First-principles data

hexagonal Os (P63/mmc), C(i) diffusion, at the highest saddle for diffusion along [001], C next to 3 Os | r²SCAN | closest C-Os contact 1.85 Å | distance between the C atom and the closest Os site of the perfect lattice 1.58 Å | C hop length 2.16 Å
MgO, antimony atom occupying a magnesium lattice site, charge -1 | HSE | minimum principal value of the onsite force-constant tensor Φii of the antimony atom 14.2 eV/Å² | middle eigenvalue of the on-site force-constant matrix of Sb 17.4 eV/Å² | maximum principal value of the onsite force-constant tensor Φii of the antimony atom 17.4 eV/Å²
bare Ru(0001), F atom (bonded to C; F-C 1.34 Å; one of 3 alike) of intact adsorbed hexafluoroacetylacetone (enol), coverage 0.99 per nm² | r2SCAN ΔSCF on r2SCAN+rVV10 geometries (remark: not checked against measurements) | core-level F 1s binding-energy shift (relative to F bonded to C in gaseous Hhfac, a mean over 3 such atoms, after adding the adsorbate-free surface's work function) -1.88 eV | initial-state part of the F 1s shift (relative to F bonded to C in gaseous Hhfac, a mean over 3 such atoms, after adding the adsorbate-free surface's work function) 0.35 eV | final-state (screening) part of the F 1s shift (relative to F bonded to C in gaseous Hhfac, a mean over 3 such atoms, after adding the adsorbate-free surface's work function) -2.23 eV
In-Ga-Zn oxide (amorphous, 3:2:1 metal atomic ratio), In atom (with a share of the trapped electrons; neighbours O at 2.15, 2.21, 2.28 and 2.58 Å; nearest metal In at 2.79 Å; 4.69 Å from the defect) at interstitial H (charge -1; as a hydroxyl; nearest metals Ga at 2.4 Å, In at 2.8 Å, In at 3.0 Å, In at 3.2 Å and Ga at 3.2 Å) | r²SCAN (remark: such values missed their lab check, which had only other elements; a learned potential made the glass; it may ionize in a larger cell; metals trap two of the electrons, and in HSE06 such forms are almost never as stable as charge +1; includes a lasting rearrangement of the glass) | C_Q (e²qQ/h) of ¹¹⁵In -182 MHz | ηQ 0.73
monolayer of MoS2, then modified (added O: 5.7 per nm²), recoil ejection of SO3 from the surface, kick along the outward normal to the group SO3 as a whole with ligands that it shared with its neighbours, which has 1 S-Mo, 1 S-O and 1 O-Mo bonds to the surface and whose S lies 1.18 Å below the highest atom, 1.40 nm² cell at 0 K | r2SCAN molecular dynamics (remark: not checked against measurements) | est. post-escape outward K.E. of SO3 (recoil energy 4.912 eV) 1.10 eV | est. post-escape outward K.E. of SO3 (recoil energy 8.186 eV) 4.41 eV
layered hexagonal Al0.75Sc0.25N, held flat, with Si substituted on 6.25% of cation sites and 2.08% of cation sites left vacant for charge compensation, clamped to the wurtzite phase's (0001) plane at +2% biaxial strain, one quasi-random Al32Sc12Si3N48 cell | r²SCAN (remark: not checked against measurements) | relative energy (wurtzite film = 0) 180.3 meV per formula unit
bixbyite In2O3, selenium atom occupying an oxygen lattice site, net spin 1 μB at charge +3 and 0 μB at charge +2, in a metastable form at charge +3 | r²SCAN (remark: it has rearranged away from the named sites; one charge is never the lowest (negative U); one charge would lose its carrier to a band; the host also self-traps holes; such barriers missed their lab check, and real ones can be far lower) | classical hole-capture energy barrier from the crossing of the configuration-coordinate curves, initial charge +2 0.50 eV
β-Ga2O3 (C2/m), calcium atom occupying a gallium lattice site neighboring an aluminum atom occupying a gallium lattice site, charge +1, spin 1, on the Ga site with 6 O at a mean 2.00 Å and the Ga site with 6 O at a mean 2.00 Å, about C1 symmetry, nucleus: Ga with 4 O at 1.80 to 1.92 Å, 3.86 Å from the atom with the most spin | HSE (remark: the isotropic part lacks core polarization) | gallium-69 contact hyperfine constant -36.6 MHz | dipolar hyperfine coupling T(⁶⁹Ga) (A∥ = A_iso + 2T) 0.94 MHz
transition state of the gas-phase abstraction Ni(tmeda)Cl2 + OH → Ni(CH3N(CH2)CH2CH2N(CH3)CH3)Cl2 + H2O, doublet path; tmeda: tetramethylethylenediamine | ωB97X-V (remark: spin-contaminated) | d(C–H) of the breaking bond 1.21 Å | C–H Mayer BO (bond being broken) 0.72 | incipient O–H bond distance 1.50 Å | Mayer bond order of the forming O-H bond 0.24
wurtzite GaN (P63mc), Mg on Ga's site next to P on N's site, charge 0, spin 1/2, about C3v symmetry, nucleus: Mg with 3 N at 1.99 Å and 1 P at 2.49 Å, part of the defect, 2.49 Å from the atom with the most spin | r2SCAN on HSE06 geometries (remark: the isotropic part lacks core polarization) | A_iso(²⁵Mg) 4.45 MHz | axial component b of the ²⁵Mg hyperfine tensor (A∥ = A_iso + 2b) -1.56 MHz
wurtzite AlN with Mg on 25% of the cation sites and Hf on 25% of the cation sites, with the dopants filling adjacent basal planes in turn, stress-free, Al24Mg12Hf12N48 cell | r²SCAN (remark: the same calculation in r2SCAN+rVV10 missed its lab check) | electronic dielectric constant in the basal plane 5.05 | εzz^∞ (z ∥ c) 5.09
SiHBr3 on Si-terminated ZrSi2(021) (cell axes c < a < b) | optB88-vdW//rev-vdW-DF2 (remark: the same calculation in rev-vdW-DF2 missed its lab check on binding energies) | harmonic Gibbs free energy of adsorption at 10 Pa and 200 °C 0.68 eV | harmonic Gibbs free energy of adsorption at 10 Pa and 300 °C 0.93 eV | harmonic Gibbs free energy of adsorption at 10 Pa and 400 °C 1.18 eV
the reaction MoF6* + B* → MoF5* + BF* on Mo(321) precovered with 16.2 B per nm², 1.11 nm² cell | optB88-vdW//rev-vdW-DF2 (remark: the same calculation in rev-vdW-DF2 missed its lab check on clean surfaces' barriers; the search may have missed a lower arrangement of the layer) | activation barrier with respect to the separately adsorbed reactants 1.23 eV
a-In-Zn-O (cation ratio In:Zn = 5:1), In atom (bonded to 5 O at 2.06 to 2.23 Å), defect-free, quenched sample 3 | r²SCAN (remark: such values missed their lab check, which had only other elements; a learned potential made the glass) | C_Q (e²qQ/h) of ¹¹⁵In 289 MHz | ηQ 0.55
nitrogen on the oxygen site near the interface of a-HfO2 on a-InGaZn4O7, 4.0 Å into the amorphous InGaZn4O7 from interface 2, at a site bonded to 1 Ga + 2 Zn | HISS (remark: one site in one model; a metastable level in HSE06; the glass itself may hold the carrier; includes a wider rearrangement of the stack; not converged with the cell's size; the same calculation in HSE06 missed its lab check) | Et − Ev (+4/+3), a-InGaZn4O7 2.67 eV
4H-SiC, vanadium atom occupying a silicon lattice site, 4H polytype, charge -1, spin 1, on the quasi-cubic site of Si, about C3v symmetry, nucleus: Si with 4 C at 1.85 to 1.91 Å, 3.05 Å from the atom with the most spin, mean of 3 alike | PBEsol on HSE06 geometries (remark: the isotropic part lacks core polarization) | ²⁹Si Fermi contact term -22.8 MHz | A_dip(²⁹Si) (A∥ = A_iso + 2A_dip) -0.70 MHz
In-Ga-Zn oxide (amorphous, 1:3:6 metal atomic ratio), O atom (neighbours Zn at 2.04 Å (which has 4 O), Ga at 2.07 Å (5 O), In at 2.17 Å (5 O), In at 2.24 Å (6 O)), defect-free, quenched sample 6, 1 eV broadening, energy scale calibrated to ZnO's measured peak | r2SCAN with a full core hole (remark: such values missed their lab check; a learned potential made the glass) | O K-edge absorption threshold (taken at a cross-section of 0.25 Mb) 531.87 eV | center of gravity of the O K-edge absorption from 528 to 548 eV 538.13 eV | energy of the 1st of 3 peaks in the oxygen K-edge X-ray absorption spectrum 534.0 eV | O K-edge photoabsorption peak location (no. 2 of 3) 537.4 eV | O K-edge XAS peak energy E_peak (3rd of 3) 543.4 eV
Si3H8(ads) → SiH3SiH2SiH2(ads) + H(ads) on NbSi2(10-12) (Si termination, Cl precoverage 9.1 nm⁻²), 1.53 nm² cell | harmonic transition-state theory on r2SCAN+rVV10//rev-vdW-DF2 (remark: the same calculation in rev-vdW-DF2 missed its lab check on clean surfaces' barriers; the surface itself rearranges; an adsorbed state may be short-lived; it may split as it lands; the layer has a lower arrangement that the search missed; the layer rearranges into a higher form than its reference, and a lower one may exist; the search may have missed a lower arrangement of the layer; may include a further rebuilding of the surface; the barrier may be far too high, as the top wasn't joined to the reactant; getting through the layer probably has a higher barrier; no saddle, as the path falls straight to the products; further bonds break past the saddle) | log10(kf/s⁻¹) at 200 °C 3.6 | log10(kf/s⁻¹) at 300 °C 4.6 | log10(kf/s⁻¹) at 400 °C 5.4
a free-standing (100) film of 6 cation layers cut from polar orthorhombic (Pca21) HfO2, polar axis c, 1×2 cell, bare, doped with 1 Ba for Hf and 1 O vacancy per 51 Å² cell, dopants in the middle layers | r2SCAN+rVV10 (remark: not checked against measurements) | solution energy per barium atom from rock-salt BaO, releasing monoclinic HfO2 1.759 eV per Ba | absolute difference in vacuum-level step between the doped and undoped films 0.94 eV
amorphous Al2O3 on amorphous InGa3Zn2O8, O atom (bonded to 3 Al at 1.74 to 1.89 Å; 2.5 Å from the defect's centre; 5.1 Å into the amorphous Al2O3 from the interface) at an O vacancy (charge 0; 5.2 Å into the amorphous Al2O3 from the interface) in a stack | r2SCAN ΔSCF on HSE06 geometries (remark: atoms' shifts narrowly missed their lab check; one small model of the interface) | ΔEB(O 1s) referenced to the average line position inside the a-Al2O3 layer without the defect -0.74 eV
alpha-Al2O3 (R-3c), In on Al's site, net spin 1 μB at charge +1 and 0 μB at charge 0 | DD-r2SCAN | (1+/0) defect level above the top of the valence band 1.19 eV | (1+/0) defect level below the bottom of the conduction band 8.95 eV
orthorhombic TiSi2 (Fddd), random distribution of W on the Ti sublattice, 2.9 per 100 lattice sites, or 9% of the Ti sites | GGA-PBEsol | root-mean-square displacement of atoms from their ideal lattice positions 0.02 Å | ε₁,max over all cells, relative to the perfect crystal at equal volume, ±2 points 0.2 %
a-Ga-Zn-O (cation ratio Ga:Zn = 2:1), Ga atom (bonded to 4 O; 3.64 Å from the defect) at interstitial H (charge +1; as a hydroxyl; nearest metals Ga at 2.4 Å, Zn at 2.5 Å, Ga at 2.6 Å, Ga at 3.0 Å and Ga at 3.1 Å) | LAK on r2SCAN geometries (remark: such values missed their lab check; a learned potential made the glass) | ⁷¹Ga C_Q 7.6 MHz
CH2NH2(ads) → CH2(ads) + NH2(ads) on Pt(111) | harmonic transition-state theory on rev-vdW-DF2 (remark: this method missed its lab check on barriers) | log10(kf/s⁻¹) at 200 °C -4.8 | log10(kf/s⁻¹) at 300 °C -1.4 | log10(kf/s⁻¹) at 400 °C 1.0 | base-10 logarithm of the per-site reverse rate constant in s⁻¹ at 300 °C and unit coverages 2.9